compound; space group; method; colour CIELAB (L*); colour CIELAB (a*); colour CIELAB (b*); colour CIELAB (C*)
La3In2Sn; P-3m1; r2SCAN meta-GGA; 81; 3; 3; 4
CuAu5Zn6; Immm; r2SCAN meta-GGA; 85; 3; 4; 5
HfZr4Co5; P4/mmm; r2SCAN meta-GGA; 73; 1; -5; 5
MgNi4Sn6; I-42m; r2SCAN meta-GGA; 79; -1; 3; 3
Sc3AgGa12; P4/mmm; r2SCAN meta-GGA; 89; -1; 1; 1
CaMg2Pt2; P4/mbm; r2SCAN meta-GGA; 80; 0.00; 10; 10
Y2Pd2Ag; P4/mbm; r2SCAN meta-GGA; 74; 1; 4; 4
FrAuTl2; Cmcm; r2SCAN meta-GGA; 71; -2; -1; 2
CaAg2Ge; P4/nmm; r2SCAN meta-GGA; 82; 1; -1; 2
Mg2Rh5ZnAs2; P4/mbm; r2SCAN meta-GGA; 78; -1; 7; 7
ScZrCo2; Fm-3m; r2SCAN meta-GGA; 74; 0.00; -6; 6
Ca12Zn6Ga; Im-3; r2SCAN meta-GGA; 85; -1; 7; 7
Ca2Ni2Zn; C2/c; r2SCAN meta-GGA; 81; 0.00; 4; 4
Ca2Ni3AlAs4; P-4m2; r2SCAN meta-GGA; 68; -3; -4; 5
La2AgC2; C2/c; r2SCAN meta-GGA; 74; -2; 18; 18
Mg8Au6Al; R-3; r2SCAN meta-GGA; 85; -2; 2; 2
Ir2SnGe; Pmmn; r2SCAN meta-GGA; 77; -1; 4; 4
LaCuAl4; Cmcm; r2SCAN meta-GGA; 84; 0.00; -1; 1
La5RhIn2; Pbam; r2SCAN meta-GGA; 79; -2; 7; 7
UNi2Ru; P4/mmm; r2SCAN meta-GGA; 78; 3; -6; 7
V5Cr4Pd; P4/mmm; r2SCAN meta-GGA; 79; -2; -4; 4
Ca3YAl8; P3m1; r2SCAN meta-GGA; 80; -1; -1; 1
Ni4GaGe3; Cm; r2SCAN meta-GGA; 77; 1; 7; 7
tellurium (Te); R-3m; r2SCAN+rVV10; 99; 0.00; 0.00; 0.00